Simulation summary

[DFT-r2SCAN] monoclinic Mg3Al2SnO8 [Cm, #8]: volume per atom = 11 A^3/atom
[EAM (force field)] monoclinic W4Mo [C2/m, #12], biaxially strained by +0.8% in the (100) plane: strain energy = 3.374 meV/atom, direction-averaged in-plane stress σ_ip (positive for tension) = 4.216 GPa
[DFT-r2SCAN] monoclinic AuSbP2O7 [C2, #5] (remark: doubtful: it includes the strain energy of another functional's geometry): E_form = -1.7 eV/atom
[DFT (LDA)] trigonal LaEuO3 [P3m1, #156]: maximum local spin moment = 6.093 Bohr magnetons
[DFT-PBE] tetragonal MoSn2 [I4/mmm, #139]: E_form = 0.1 eV/atom
[DFT-PBEsol] trigonal Ga5AlP6 [P3m1, #156], uniaxial strain ∥ [1-100]: +1%: CBM effective mass = 0.17 m_e
[DFT (LDA)] cubic Cd3HgTe4 [P-43m, #215], biaxially strained by +2% in the (001) plane: strain energy = 3.392 meV/atom, direction-averaged in-plane stress σ_ip (positive for tension) = 0.822 GPa
[PBE+D3(BJ)] C [Fd-3m], +1.8% shear strain between [110] and [001]: calculated E_g^dir = 5.372 eV [experimental value: unstrained C (diamond, Fd-3m): smallest direct gap 7.3 eV (298 K)]
[DFT-PBEsol] orthorhombic ZnCd2F2Br4 [Pmmm, #47]: ω_max(Γ) of the simulation cell = 550.8 cm^-1, ΔE vs. I4/mmm order = -8.001 meV/atom
[DFT-PBEsol] Cu2InGaO4 [P-3m1], at 3 GPa: CBM effective mass = 0.48 m_e
[DFT-PBE] cubic ScPb2TaSe6 [Fm-3m, #225]: lowest zone-center optical phonon frequency (negative if imaginary) = -116.8 cm^-1
[DFT-PBEsol] trigonal TiSi3O8 [P3m1, #156], biaxially strained by +3% in the (10-10) plane: calculated E_g^dir = 4.056 eV